{"formula": "Ta4AuC2As", "sg": "P-6m2", "case": "+1.6% biaxial strain in the (0001) plane, other dimensions held", "xc": "TM", "density of states within about 0.2 eV of the Fermi energy [states/eV per atom]": 0.365, "strain-induced change in total energy [meV/atom]": 10.58, "average in-plane normal stress (+ tensile, − compressive) [GPa]": 7.458}
{"formula": "Mn6GaGe", "sg": "P4/mmm", "case": "+1% biaxial strain in the (100) plane", "xc": "DFT-PBEsol", "density of states within about 0.2 eV of the Fermi energy [states/eV per atom]": 0.943, "spin polarisation in the vicinity of the Fermi level [%]": -6.15, "largest on-site spin moment [μ_B]": 2.806, "strain-induced change in total energy [meV/atom]": 1.248, "average in-plane normal stress (+ tensile, − compressive) [GPa]": 1.575}
{"formula": "TiIr", "sg": "P4/mmm", "xc": "DFT-HSE06", "density of states within about 0.2 eV of the Fermi energy [states/eV per atom]": 0.530, "Fermi velocity averaged over the Fermi surface [10⁵ m/s]": 6.425}
{"formula": "ordered Ti2Sn0.5Si0.5C", "sg": "P-6m2", "xc": "r2SCAN+D3(BJ)-ATM", "density of states within about 0.2 eV of the Fermi energy [states/eV per atom]": 0.390}
{"formula": "MnPd5", "sg": "Cmmm", "xc": "mBEEF", "density of states within about 0.2 eV of the Fermi energy [states/eV per atom]": 0.676, "spin polarisation in the vicinity of the Fermi level [%]": -18.51, "largest on-site spin moment [μ_B]": 4.183}
{"formula": "manganese distannide", "sg": "I4/mcm", "case": "+1.6% uniaxial strain along [001]", "xc": "SCAN", "density of states within about 0.2 eV of the Fermi energy [states/eV per atom]": 0.461, "spin polarisation in the vicinity of the Fermi level [%]": -12.78, "largest on-site spin moment [μ_B]": 2.714, "measured": "unstrained MnSn2 (I4/mcm): ordered moment = 2.33 μB (for Mn)"}
{"formula": "Ta5Fe4Co", "sg": "P4/mmm", "xc": "WC", "density of states within about 0.2 eV of the Fermi energy [states/eV per atom]": 0.822, "spin polarisation in the vicinity of the Fermi level [%]": 48.96, "largest on-site spin moment [μ_B]": 1.158}
{"formula": "NiPd2Fe", "sg": "P4/mmm", "xc": "optB88-vdW+SOC", "density of states within about 0.2 eV of the Fermi energy [states/eV per atom]": 0.911, "largest on-site spin moment [μ_B]": 3.092, "largest absolute orbital contribution to an atom's magnetic moment [μ_B]": 0.072}